Simulation summary

V-substituted β-Ga2O3 (C2/m, V on Ga sites, V/(V+Ga) = 4.17 at.%, 1.6×10²¹ cm⁻³) (charge-neutral periodic doping, site bonded to 6 oxygen atoms, cell fixed to the undoped r2SCAN lattice, dopant site symmetry m, no spin-orbit interaction) was studied in LAK on r2SCAN geometries (remark: not checked against measurements), where its theoretical average energy of the spin-majority V d gap state, referenced to the valence-band maximum equals 2.11 eV, its theoretical minimum energy of the spin-majority V d level in the band gap, measured from the valence band maximum equals 1.95 eV, its theoretical upper edge of the majority-spin vanadium d level in the band gap above the valence-band maximum equals 2.28 eV, its occupation of the in-gap V d level in the majority-spin channel equals 100 % and its V-projected weight of the spin-majority V d gap state equals 86 %.